{"formula": "ScInTeSe", "sg": "R3m, rhombohedral", "xc": "DFT (r2SCAN)", "heat of formation [eV per atom]": -1.16}